Compound	Space group	System	Functional	Remark	Result
Zr₂La₂O₅Te₂	No. 139	(101) face, t_film = 8.1 Å	DFT-PBEsol	-	CBM depth below vacuum 2.12 eV
Pb₄MgS₂Se₃	No. 160	(112̄0) face, t_film = 8.3 Å	DFT-HSE06	doubtful: the cells may differ in a second way, such as a distortion that only some of them made, so their differences needn't come from the stated change	specific surface energy 0.21 J m-2
Ta6AlGe	Pm-3	As substituting for Ge, 1 in 4	r2SCAN+SOC	-	electronic density of states near the Fermi level (within about 0.4 eV) 0.977 states/eV per atom
Zn₂Ni₂SrBaGe₄	No. 21	-	DFT-r2SCAN	-	E_form -0.41 eV/atom
FeTa₄P	No. 124	-	vdW-DF2	-	electronic density of states near the Fermi level (within about 0.4 eV) 0.841 states/eV per atom
CdZn₈Se₉	No. 8	near configuration	SCAN+rVV10	doubtful: it includes the strain energy of another functional's geometry	defect–defect interaction energy (negative if attractive) 0.088 eV
Ca2Pd2In	C2/c	-	DFT-r2SCAN	-	bulk modulus 64 GPa
MgCu3Ga2	P63/mmc	-	HISS	-	electronic density of states near the Fermi level (within about 0.4 eV) 0.225 states/eV per atom
HfAgCuIn	-	(110) film, about 14 Å thick, with Au for the outermost Ag	DFT (LDA)	-	electronic density of states near the Fermi level (within about 0.2 eV) 0.441 states/eV per atom
Ba₅Sb₄	No. 64	(001) face, t_film = 18.0 Å	DFT-HSE06	-	specific surface energy 0.38 J m-2
Hf₃Zr₃Ge₂P	No. 189	-	mBEEF	-	cell volume per atom 18.8 Å^3/atom
Ni2SiO4	Fd-3m	As substituting for Si, 1 in 8	DFT-r2SCAN	-	total magnetization of the cell 31 μB; highest spin moment of any atom 1.684 μB